[DFT (r2SCAN)] TiW2AlC2 [P63/mmc]: average atomic basin volume of titanium from Bader analysis = 7.6 Å^3, average atomic basin volume of tungsten from Bader analysis = 16.6 Å^3, average atomic basin volume of aluminum from Bader analysis = 11.1 Å^3, average atomic basin volume of carbon from Bader analysis = 10.3 Å^3
[hybrid DFT (HSE06)] Cs3PCl7 [P4/mbm]: magnitude of the largest P magnetic moment within atomic spheres = 0.21 μB, magnitude of the largest Cl magnetic moment within atomic spheres = 0.10 μB
[r2SCAN+rVV10 shifted to the HSE06 gap] In5As3Se3 [Pmm2]: refractive index n (λ → ∞) = 2.93, high-frequency dielectric constant ε_∞ = 8.60, n(589 nm) = 3.25, long-wavelength refractive-index anisotropy = 0.020, optical anisotropy Δn (589 nm) = 0.130, direct optical absorption onset E_onset at 1 μm⁻¹ = 1.27 eV
[DFT (r2SCAN)] LaCu2AsN [Cmcm]: main component V_zz of the EFG tensor at N = 5.08 ×10²¹ V/m², asymmetry parameter η of the N EFG tensor = 0.28, magnitude of e²qQ/h at the N site = 2.51 MHz, highest zero-field quadrupole resonance frequency of the N nuclei = 2.06 MHz
[r2SCAN+rVV10] Rb2LaScS4 [P2/m]: electron m* (∥ b) = 0.60 m_e, effective electron mass along a* = 0.77 m_e, m_e* along c = 1.1 m_e
[r2SCAN+U] Ba2LaCu2CoO7 [Pmmm]: energy above the convex hull = 21 meV atom⁻¹, crystal density = 6.55 g/cm3
[DFT (r2SCAN)] PtHg4 [Im-3m]: unscreened free-carrier plasma energy ħω_p = 3.30 eV, lowest plasmon energy = 9.22 eV, plasmonic quality factor −ε_1/ε_2 at 633 nm = 0.42, total solar absorptance of an opaque surface = 42 %, daylight transmittance of a 10 nm film = 24 %, avg. Im ε_inter for λ from 800 to 2500 nm = 25
[DFT (r2SCAN)] YAmV2O8 [I-4m2]: theoretical E_g (direct) = 0.68 eV, theoretical E_g (with SOC) = 0.41 eV
[r2SCAN shifted to the HSE06 gap] lithium gallosilicate bromide sodalite (Li4Ga3Si3O12Br): direct optical absorption onset E_onset at 10 μm⁻¹ = 7.14 eV, α_direct at λ = 589 nm = 0.00 per μm, ideal solar cell efficiency η (thickness L = 0.5 μm, direct absorption) = 0.0 %
[DFT (r2SCAN)] CaIr6In6 [Immm]: density of states at the Fermi level = 0.73 per eV per atom
[r2SCAN+rVV10] ZrTiS6 [Pm]: elastic modulus c11 = 110 GPa, elastic modulus c12 = 22.8 GPa, elastic modulus c13 = 11.3 GPa, elastic modulus c22 = 165 GPa, elastic modulus c23 = 17.7 GPa, elastic modulus c33 = 54.4 GPa
[DFT (r2SCAN)] Gd(SeO3)Cl [Pnma]: Gd 5d electron count per atom (filled states) = 1.2, DOS-weighted average of E − E_VBM over occupied Gd 5d states = -2.61 eV, Gd 4f electron count per atom (filled states) = 7.1, DOS-weighted average of E − E_VBM over occupied Gd 4f states = -2.54 eV, Se 4p electron count per atom (filled states) = 2.1, DOS-weighted average of E − E_VBM over occupied Se 4p states = -4.54 eV
[DFT (r2SCAN)] Ti4NiAl11 [P4mm]: formation energy from the elements = -0.4 eV/atom
[DFT (r2SCAN)] SnRuTe [P21/c]: Sn 5s electron count per atom (filled states) = 1.5, DOS-weighted average of E − E_VBM over occupied Sn 5s states = -6.87 eV, Sn 5p electron count per atom (filled states) = 2.4, DOS-weighted average of E − E_VBM over occupied Sn 5p states = -2.85 eV, Ru 4d electron count per atom (filled states) = 7.5, DOS-weighted average of E − E_VBM over occupied Ru 4d states = -2.03 eV
[DFT (r2SCAN)] K2LiIrH6 [P-3m1]: average Bader charge of K = 0.83 e, average Bader charge of Li = 0.87 e, average Bader charge of Ir = 0.01 e, average Bader charge of H = -0.42 e
[DFT (r2SCAN)] NiRuZnGa [Pmmm]: main component V_zz of the EFG tensor at Ni = -1.92 ×10²¹ V/m², asymmetry parameter η of the Ni EFG tensor = 0.18, magnitude of e²qQ/h at the Ni site = 7.50 MHz, highest zero-field quadrupole resonance frequency of the Ni nuclei = 3.77 MHz, main component V_zz of the EFG tensor at Ru = 2.01 ×10²¹ V/m², asymmetry parameter η of the Ru EFG tensor = 0.02